DFT results

| Formula | Symmetry | System | Functional | Remark | Result |
|---|---|---|---|---|---|
| YScNb2O8 | I-4 | - | r²SCAN | doubtful | hole mass (harmonic mean over directions) 1.985 m_e |
| La2PtPdP2 | P-6m2 | neutral H interstitial, 24-atom cell | GGA-PBEsol | - | density of states within about 0.4 eV of the Fermi level 0.321 states/eV per atom |
| CaMgPd | - | slab model of the (100) surface, about 14 Å thick | HSE | - | work function 3.71 eV |
| AlB2 (aluminium diboride) | #191 | - | OFR2 | - | density of states within about 0.4 eV of the Fermi level 0.137 states/eV per atom |